| Formula | Symmetry | Case | Method | Formation enthalpy [eV atom⁻¹] |
|---|---|---|---|---|
| orthorhombic In2Fe4NaSbO12 | Pmna, orthorhombic | - | r²SCAN+U | -1.77 |
| pyrochlore V2Lu2O7 | Fd-3m, cubic | - | r²SCAN+U | -3.18 |
| Y7Si3 | P63mc | - | r²SCAN | -0.60 |
| hexagonal HfAg2O3 | P63cm, hexagonal | spin-restricted | r²SCAN | -1.94 |
| triclinic Ba6Si | P-1, triclinic | - | r²SCAN | -0.19 |
| triclinic RuAg2CO2F6 | P-1, triclinic | - | HSEsol | -1.50 |
| tetragonal HgCuPCl | I41/amd, tetragonal | - | r²SCAN+rVV10 | -0.28 |
| V2ZnSn2 | P3m1 | - | r²SCAN | -0.08 |